formula, space group, system, theory, remark, result
monoclinic hafnia, -, "As-for-Hf substitution, charge +1, no free-carrier scattering, 1e20 defects/cm³", PBEsol (partly with r2SCAN force constants) + T-matrix and Boltzmann transport, the same calculation in r2SCAN missed its lab check on dopants that give free carriers; the host's anharmonic force constants fit less well than usual, average defect scattering rate of 1.5 THz phonons from mass contrast alone 0.39 ns⁻¹; average defect scattering rate of 2 THz phonons from mass contrast alone 1.3 ns⁻¹; average defect scattering rate of 3 THz phonons from mass contrast alone 7.9 ns⁻¹; average defect scattering rate of 4 THz phonons from mass contrast alone 30 ns⁻¹; average defect scattering rate of 6 THz phonons from mass contrast alone 45 ns⁻¹; average defect scattering rate of 8 THz phonons from mass contrast alone 50 ns⁻¹
ZnInGaO4, R3m, "B on Zn's site, ordered model, charge +1, no free-carrier scattering, 1e20 defects/cm³", HSE06 (partly with r2SCAN force constants) + T-matrix and Boltzmann transport, "the same calculation in r2SCAN missed its lab check on dopants that give free carriers; the real, disordered material conducts heat much less well", average defect scattering rate of 1.5 THz phonons from mass contrast alone 0.29 ns⁻¹
zinc-blende ZnSe, F-43m, "P on Zn's site, charge +1, no free-carrier scattering, 1e20 defects/cm³", HSE06 (partly with r2SCAN force constants) + T-matrix and Boltzmann transport, "the same calculation in r2SCAN missed its lab check on dopants that give free carriers; from a small supercell, whose images affect the defect strongly; rough, as an atom is too loosely held to be harmonic", average defect scattering rate of 0.5 THz phonons from mass contrast alone 0.0051 ns⁻¹; average defect scattering rate of 1 THz phonons from mass contrast alone 0.10 ns⁻¹; average defect scattering rate of 1.5 THz phonons from mass contrast alone 0.81 ns⁻¹; average defect scattering rate of 2 THz phonons from mass contrast alone 5.4 ns⁻¹; average defect scattering rate of 3 THz phonons from mass contrast alone 34 ns⁻¹
wurtzite gallium nitride, -, "Bi-for-Ga substitution, charge +2, no free-carrier scattering, 1e20 defects/cm³", r2SCAN + T-matrix and Boltzmann transport, this method missed its lab check on dopants that give free carriers, average defect scattering rate of 1 THz phonons from mass contrast alone 0.21 ns⁻¹; average defect scattering rate of 1.5 THz phonons from mass contrast alone 1.4 ns⁻¹; average defect scattering rate of 2 THz phonons from mass contrast alone 6.7 ns⁻¹; average defect scattering rate of 3 THz phonons from mass contrast alone 140 ns⁻¹; average defect scattering rate of 4 THz phonons from mass contrast alone 69 ns⁻¹; average defect scattering rate of 6 THz phonons from mass contrast alone 34 ns⁻¹
zinc blende boron arsenide, -, "Na-for-B substitution, charge -2, Na relaxed off the site, like an interstitial beside a vacancy, no free-carrier scattering, 1e20 defects/cm³", HSE06 (partly with r2SCAN force constants) + T-matrix and Boltzmann transport, "the same calculation in r2SCAN missed its lab check on dopants that give free carriers; from a small supercell, whose images affect the defect strongly; rough, as a distortion around the defect is nearly unstable", average defect scattering rate of 1.5 THz phonons from mass contrast alone 0.0058 ns⁻¹; average defect scattering rate of 2 THz phonons from mass contrast alone 0.019 ns⁻¹; average defect scattering rate of 3 THz phonons from mass contrast alone 0.12 ns⁻¹; average defect scattering rate of 4 THz phonons from mass contrast alone 0.59 ns⁻¹; average defect scattering rate of 6 THz phonons from mass contrast alone 1.7 ns⁻¹; average defect scattering rate of 8 THz phonons from mass contrast alone 0.42 ns⁻¹
rutile tin dioxide, P4_2/mnm, "Al-for-Sn substitution, neutral, 1 unpaired electron, 1e20 defects/cm³", r2SCAN + T-matrix and Boltzmann transport, this method missed its lab check; leaves out scattering by the defect's spin or reorientation; sensitive to a small gap between the defect's levels, average defect scattering rate of 1.5 THz phonons from mass contrast alone 0.43 ns⁻¹; average defect scattering rate of 2 THz phonons from mass contrast alone 1.4 ns⁻¹; average defect scattering rate of 3 THz phonons from mass contrast alone 7.5 ns⁻¹; average defect scattering rate of 4 THz phonons from mass contrast alone 27 ns⁻¹; average defect scattering rate of 6 THz phonons from mass contrast alone 59 ns⁻¹; average defect scattering rate of 8 THz phonons from mass contrast alone 39 ns⁻¹
monoclinic ZrO2, P21/c, "H on O's site, threefold O site, charge +1, no free-carrier scattering, 1e20 defects/cm³", HSE06 (partly with r2SCAN force constants) + T-matrix and Boltzmann transport, the same calculation in r2SCAN missed its lab check on dopants that give free carriers; the host's anharmonic force constants fit less well than usual, average defect scattering rate of 3 THz phonons from mass contrast alone 0.24 ns⁻¹; average defect scattering rate of 4 THz phonons from mass contrast alone 3.3 ns⁻¹; average defect scattering rate of 6 THz phonons from mass contrast alone 9.2 ns⁻¹
zinc-blende GeSi, F-43m, "Co on Si's site, ordered model, neutral, 1 unpaired electron, 1e20 defects/cm³", r2SCAN + T-matrix and Boltzmann transport, "this method missed its lab check; leaves out scattering by the defect's spin or reorientation; rough, as its electronic state depends on the k-points; the real, disordered material conducts heat much less well", average defect scattering rate of 0.5 THz phonons from mass contrast alone 0.0018 ns⁻¹; average defect scattering rate of 1 THz phonons from mass contrast alone 0.031 ns⁻¹; average defect scattering rate of 1.5 THz phonons from mass contrast alone 0.19 ns⁻¹; average defect scattering rate of 2 THz phonons from mass contrast alone 0.95 ns⁻¹; average defect scattering rate of 3 THz phonons from mass contrast alone 11 ns⁻¹; average defect scattering rate of 4 THz phonons from mass contrast alone 6.4 ns⁻¹
wurtzite zinc oxide, -, "Sb-for-Zn substitution, charge +2, 1 unpaired electron, no free-carrier scattering, 1e20 defects/cm³", PBEsol (partly with r2SCAN force constants) + T-matrix and Boltzmann transport, the same calculation in r2SCAN missed its lab check on dopants that give free carriers; leaves out scattering by the defect's spin or reorientation; the longest shear waves are probably too slow, average defect scattering rate of 0.5 THz phonons from mass contrast alone 0.0098 ns⁻¹; average defect scattering rate of 1 THz phonons from mass contrast alone 0.17 ns⁻¹
zinc blende boron nitride, -, "Cl-for-N substitution, neutral, 1e20 defects/cm³", PBEsol (partly with r2SCAN force constants) + T-matrix and Boltzmann transport, "the same calculation in r2SCAN missed its lab check; from a small supercell, whose images affect the defect strongly", average defect scattering rate of 3 THz phonons from mass contrast alone 0.073 ns⁻¹; average defect scattering rate of 4 THz phonons from mass contrast alone 0.25 ns⁻¹; average defect scattering rate of 6 THz phonons from mass contrast alone 1.6 ns⁻¹; average defect scattering rate of 8 THz phonons from mass contrast alone 7.8 ns⁻¹; average defect scattering rate of 12 THz phonons from mass contrast alone 110 ns⁻¹; average defect scattering rate of 16 THz phonons from mass contrast alone 77 ns⁻¹